Computed values

With LMBJ, we obtain for Cs3RbAu2HCl (Pm) (remark: doubtful) an average electron effective mass of 0.72 m0.